Computed values

At the HISS level, Ga on As's site near the interface of pseudomorphic Al0.25Ga0.75As on GaAs(001) (4.9 Å from interface 1 on the Al0.25Ga0.75As side, at a site with 1 Al and 3 Ga nearest neighbours) (remark: one site in one model; the same calculation in HSE06 missed its lab check) shows a +1/0 CTL relative to the GaAs VBM of 0.04 eV, a 0/-1 CTL relative to the GaAs VBM of 0.55 eV and a -1/-2 CTL relative to the GaAs VBM of 0.90 eV.
According to TASK, a three-Ga-backed As dangling-bond trap near the HfO2-on-GaAs(110) interface (depth 1.1 Å in GaAs, interface 2 = lower (110) GaAs face meeting HfO2) (remark: one site in one model; the same calculation in HSE06 failed its lab check on Si and SiC) has a 0/-1 CTL relative to the GaAs VBM of 0.04 eV.
According to hybrid DFT (HSE06), an As dangling bond (back-bonded to two Ga) near the Al2O3/As-terminated GaAs(001) interface (d = 0.7 Å into GaAs, interface 1: upper As-term. GaAs(001)/Al2O3) (remark: one site in one model; this method failed its lab check on Si and SiC) has a +1/-1 CTL relative to the GaAs VBM of 0.86 eV, an E_CBM(GaAs) − ε(+1/-1) of 0.39 eV, an Et − Ev (+1/-1), a-Al2O3 of 4.84 eV and a CTL (+1/-1) depth below the a-Al2O3 CBM of 0.59 eV.